First-principles data

amorphous Si3N4, surface groups: 4.3 NH2/nm² + 4.3 NH/nm², Mo(CO)6 adsorbed on a full inhibitor layer of hexafluoroacetylacetone (enol) (bound by Hhfac + NH2* → C5HO2F6* + NH3; 1.7 per nm²), less one molecule per cell,, 1.16 nm² supercell; r²SCAN+rVV10 (remark: one patch of a glass that a learned potential made; the slab has a lower form); shortest O–H distance between the molecule and the surface (O in the molecule, H in the surface): 2.39 Å; Δz of the precursor's Mo from the undisturbed layer's top heavy atom, positive above it: -0.1 Å; net Bader charge of the adsorbed molecule: -0.02 e
amorphous SiO2 surface with an OH density of 4.1 nm⁻², H2O adsorbed on a full inhibitor layer of benzotriazole (bound by benzotriazole + OH* → C6H4N3* + H2O; 2.1 per nm²), 1.45 nm² supercell; r²SCAN+rVV10 (remark: one patch of a glass that a learned potential made; the slab has a lower form); shortest O–H distance between the molecule and the surface (O in the molecule, H in the surface): 1.53 Å; shortest H–N distance between the molecule and the surface (H in the molecule, N in the surface): 1.81 Å; shortest H–O distance between the molecule and the surface (H in the molecule, O in the surface): 1.89 Å; net Bader charge of the adsorbed molecule: 0.01 e